At the the relaxation of a second structure type (r²SCAN) level, Cd2 Zn1 in Fm-3m, no. 225 shows a change in DFT band gap on going to the rutile structure of 0.00 eV and a volumetric change ΔV/V on conversion to the rutile-type polymorph of 15.7 %.
At the the relaxation of a second structure type (r²SCAN) level, delta-YH2 in Fm-3m shows a change in DFT band gap on going to the rutile structure of 0.00 eV and a volumetric change ΔV/V on conversion to the rutile-type polymorph of 14.4 %.
At the the relaxation of a second structure type (r²SCAN) level, antifluorite Li2S in Fm-3m shows a change in DFT band gap on going to the rutile structure of -0.71 eV and a volumetric change ΔV/V on conversion to the rutile-type polymorph of 18.0 %.
According to the relaxation of a second structure type (r²SCAN), fluorite-type PtAl2 has a change in DFT band gap on going to the rutile structure of 0.00 eV and a volumetric change ΔV/V on conversion to the rutile-type polymorph of 16.7 %.
At the the relaxation of a second structure type (r²SCAN) level, Ca1 H2 in Fm-3m, no. 225 shows a change in DFT band gap on going to the rutile structure of 2.76 eV and a volumetric change ΔV/V on conversion to the rutile-type polymorph of 18.1 %.
According to the relaxation of a second structure type (r²SCAN), Ni1 Si2 in Fm-3m, no. 225 has a change in DFT band gap on going to the rutile structure of 0.00 eV and a volumetric change ΔV/V on conversion to the rutile-type polymorph of 16.6 %.